HfZrPt6 [P63/mmc]; DFT (r2SCAN); bulk modulus: 246 GPa
La2Ni4AlSi [P-3m1]; DFT (r2SCAN) (remark: metallic, and in good metals electrons carry most of the heat); bulk over shear modulus: 3.18; longitudinal sound speed: 4.64 km/s; transverse sound speed: 2.18 km/s; mean sound speed: 2.46 km/s; Debye temperature: 279 K; minimum lattice thermal conductivity: 0.73 W/(m K)
RbCaPS4 [P21/m]; r2SCAN+rVV10; electron mass (along b): 0.52 m_e; electron mass (along [101]): 1.1 m_e; electron mass (at 18° from [10−1]): 1.4 m_e
AuAlBr3Cl [P1]; hybrid DFT (HSE06); calculated least direct gap: 4.40 eV; calculated band gap with spin-orbit coupling: 3.42 eV; calculated least direct gap with spin-orbit coupling: 4.24 eV
Pt2RhIn [P4/mmm]; DFT (r2SCAN); plasma frequency: 5.83 eV; rms Fermi velocity: 4.95 ×10⁵ m/s; resistivity times mean free path: 7.84 ×10⁻¹⁶ Ω m²; lowest plasma frequency: 5.38 eV; highest plasma frequency: 6.04 eV; resistivity times mean free path along best axis: 7.45 ×10⁻¹⁶ Ω m²
CeCrZrO6 [P42nm]; r2SCAN+U; magnetisation: 0.21 T
Li2YCl5 [Cmcm]; r2SCAN+rVV10; formation energy: -2.35 eV/atom
Mg2Pt3O8 [C2/m]; DFT (r2SCAN); nearest neighbours (Mg–O): 1.96 Å; nearest neighbours (Pt–O): 1.99 Å
TmMn6Ga2Sn4 [P6/mmm]; DFT (r2SCAN) (remark: metallic, and in good metals electrons carry most of the heat); bulk over shear modulus: 1.25; longitudinal sound speed: 4.24 km/s; transverse sound speed: 2.64 km/s; mean sound speed: 2.91 km/s; Debye temperature: 330 K; minimum lattice thermal conductivity: 0.77 W/(m K)
YAlB4 [Cmmm]; DFT (r2SCAN); states at the Fermi level: 0.12 per eV per atom
RbSrNbO4 [P21/m]; DFT (r2SCAN); quadrupole coupling size (Sr): 20.2 MHz; highest NQR line (Sr): 3.19 MHz; field gradient Vzz (Nb): -10.6 ×10²¹ V/m²; field gradient's asymmetry (Nb): 0.07; quadrupole coupling size (Nb): 81.8 MHz; highest NQR line (Nb): 13.6 MHz
Ca4Cu2Au5 [P2/m]; DFT (r2SCAN); permittivity at 633 nm (ε1): -7.0; permittivity at 633 nm (ε2): 12
WO2F2 [Cc]; r2SCAN+rVV10; electron mass (along c): 0.39 m_e; electron mass (along b): 1.2 m_e
Mg6ZrS8 [Fm-3m]; DFT (r2SCAN); electron density of states mass: 4.6 m_e; effective density of conduction states at 300 K: 2.5e+20 per cm³; distance to the next conduction band: 0.00 eV; hole mass: 1.2 m_e; hole density of states mass: 4.5 m_e; effective density of valence states at 300 K: 2.4e+20 per cm³
Cu7Ag3 [P4/mmm]; DFT (r2SCAN); mean interband ε2 from 800 to 2500 nm: 8.9
TaWO4 [Cmmm]; r2SCAN+U; elastic constant (C44): 43.1 GPa; elastic constant (C55): 145 GPa; elastic constant (C66): 17.3 GPa
K2TlTe2 [Ibam]; r2SCAN+rVV10; volume: 39.9 Å³/atom
Y4ZrAs5 [I4/m]; DFT (r2SCAN); mean interband ε2 from 800 to 2500 nm: 5.2
Rb2Li2PbO4 [C2/m]; DFT (r2SCAN); formation energy: -1.57 eV/atom
Mg3Ir2Cu [Cmmm]; DFT (r2SCAN); states at the Fermi level per eV per atom of its element (Ir 5d): 0.29; states at the Fermi level per eV per atom of its element (Cu 3d): 0.046
La2PdPt4Si3 [P-4m2]; DFT (r2SCAN); colour CIELAB (L*): 75; colour CIELAB (a*): -1; colour CIELAB (b*): 4; colour CIELAB (C*): 4
AuSn2Sb2 [Pbam]; r2SCAN+rVV10; mean Bader basin volume (Au): 24.4 Å³; mean Bader basin volume (Sn): 24.9 Å³; mean Bader basin volume (Sb): 28.0 Å³
Y5CS5 [C2/m]; DFT (r2SCAN); shear modulus: 56.3 GPa; Young's modulus: 138 GPa; Poisson ratio: 0.23; density: 4.21 g/cm³; hydrostatic bulk modulus: 85.2 GPa; universal anisotropy index: 0.50
ThCu4Al8 [I4/mmm]; DFT (r2SCAN); elastic constant (C11): 209 GPa; elastic constant (C12): 69.4 GPa; elastic constant (C13): 71.4 GPa; elastic constant (C33): 192 GPa; elastic constant (C44): 60.7 GPa; elastic constant (C66): 55.4 GPa
URhGa5 [P4/mmm]; DFT (r2SCAN); largest spin moment within a sphere: 2.21 μB
TaFe2Pt [I-4m2]; DFT (r2SCAN); site moments (Ta): -0.47 μB; site moments (Pt): 0.03 μB
Sc3Pd12Sn [P4/mmm]; DFT (r2SCAN); mean interband ε2 from 800 to 2500 nm: 26
K2Li4AsP [Pmm2]; DFT (r2SCAN); formation energy: -0.69 eV/atom
Ba3In2GeSi [Imm2]; DFT (r2SCAN); permittivity at 633 nm (ε1): 8.7; permittivity at 633 nm (ε2): 15
VCu2Au3 [P4/mmm]; DFT (r2SCAN); states at the Fermi level per eV per atom of its element (V 3d): 0.86; states at the Fermi level per eV per atom of its element (Cu 3d): 0.088; states at the Fermi level per eV per atom of its element (Au 5d): 0.089
FePdPt14 [Amm2]; DFT (r2SCAN); sizes of spin moments (with spin-orbit coupling, Fe): 3.58 μB; sizes of spin moments (with spin-orbit coupling, Pd): 0.27 μB; net spin moment (with spin-orbit coupling): 6.62 μB per formula unit
Li2TlPSe4 [I-42m]; r2SCAN+rVV10; hole mass (in the ab plane): 0.41 m_e; hole mass (along c): 0.95 m_e